## Zn3SiO4(O2) (No. 20)
TASK results
computed TASK lowest direct band gap minus fundamental band gap: 0.03 eV